Calculated properties

Task: estimate the r²SCAN result for MgPd4Pt35 in I4/m.
Answer: bulk elastic modulus 259 GPa

Task: estimate the r²SCAN result for Sc$_2$Mn$_3$Ni in R$\bar{3}$m.
Answer: bulk elastic modulus 76 GPa

Q: What does r2SCAN+rVV10 give for Cs$_5$InTe$_4$ in I222?
A: The bulk elastic modulus is 9 GPa.

Q: What does r²SCAN give for FeRhAl$_2$ in P4/mmm?
A: The bulk elastic modulus is 161 GPa.

Q: What does r2SCAN+rVV10 give for CdBr$_3$Cl$_2$ in P$\bar{1}$?
A: The bulk elastic modulus is 15 GPa.

Task: estimate the r²SCAN result for Ni12Ga7GeAs4 in P-6m2.
Answer: bulk elastic modulus 148 GPa

Q: What does r²SCAN give for MgReN3 in C2/c?
A: The bulk elastic modulus is 34 GPa.

Q: What does r2SCAN+rVV10 give for Sb2TeSe2 in R3m?
A: The bulk elastic modulus is 34 GPa.

Task: estimate the r²SCAN result for Nb$_3$Mn$_3$AlSi$_2$ in P$\bar{6}$2m.
Answer: bulk elastic modulus 151 GPa

Q: What does r2SCAN+rVV10 give for InGa$_3$Te$_8$Cl$_{12}$ in R32?
A: The bulk elastic modulus is 13 GPa.

Q: What does r²SCAN give for B$_3$AsO$_6$ in R3?
A: The bulk elastic modulus is 28 GPa.

Q: What does r²SCAN give for Pd$_6$Sn$_2$Ge in P$\bar{6}$?
A: The bulk elastic modulus is 144 GPa.

Q: What does r²SCAN give for KBa5Ni6O18 in P-62m?
A: The bulk elastic modulus is 86 GPa.

Q: What does r2SCAN+rVV10 give for indium antimonide (InSb) in Pa$\bar{3}$?
A: The bulk elastic modulus is 46 GPa.
In the lab, InSb (zincblende, F-43m) shows a bulk modulus of 47 GPa.

Q: What does r²SCAN give for Mo$_4$As$_3$ in C2/m?
A: The bulk elastic modulus is 199 GPa.

Q: What does r2SCAN+U give for Mg$_2$Cd$_5$FeSn$_4$O$_{16}$ in C2?
A: The bulk elastic modulus is 142 GPa.

Q: What does r2SCAN+rVV10 give for Cd$_4$TlBiAs$_4$ in P2/m?
A: The bulk elastic modulus is 54 GPa.

Task: estimate the r2SCAN+U result for FeTi$_2$O$_6$ in P4$_2$/mnm.
Answer: bulk elastic modulus 198 GPa

Task: estimate the r2SCAN+D4 result for ZrAsSe in Immm.
Answer: bulk elastic modulus 102 GPa

Q: What does r2SCAN+rVV10 give for GaGe$_2$Sb in Pmma?
A: The bulk elastic modulus is 60 GPa.

Task: estimate the r2SCAN+U result for barium diuranate (BaU$_2$O$_7$) in I4/mmm.
Answer: bulk elastic modulus 62 GPa

Q: What does r²SCAN give for CaAlSi$_4$N$_7$ in P6$_3$mc?
A: The bulk elastic modulus is 211 GPa.

Q: What does r²SCAN give for PrMn2Si2 in I4/mmm?
A: The bulk elastic modulus is 90 GPa.

Q: What does r²SCAN give for Co2Al9 in P21/c?
A: The bulk elastic modulus is 116 GPa.

Task: estimate the r2SCAN+rVV10 result for Pb4OSe3 in Pm-3m.
Answer: bulk elastic modulus 58 GPa

Q: What does r²SCAN give for Hf$_3$Co$_4$Al in P4/mmm?
A: The bulk elastic modulus is 160 GPa.

Task: estimate the r²SCAN result for Zn3Fe2SiS8 in P-4.
Answer: bulk elastic modulus 47 GPa

Task: estimate the r²SCAN result for Nb$_2$Fe$_3$Sn in P6$_3$/mmc.
Answer: bulk elastic modulus 157 GPa

Q: What does r2SCAN+rVV10 give for zinc tin nitride (ZnSnN$_2$) in P3m1?
A: The bulk elastic modulus is 183 GPa.

Task: estimate the r2SCAN+rVV10 result for Y$_2$Rh$_3$AuHg$_2$ in P$\bar{4}$m2.
Answer: bulk elastic modulus 134 GPa

Task: estimate the r²SCAN result for BaMn$_4$F$_{12}$ in P4/mmm.
Answer: bulk elastic modulus 88 GPa

Q: What does r2SCAN+U give for ZnFeO2 in Cm?
A: The bulk elastic modulus is 118 GPa.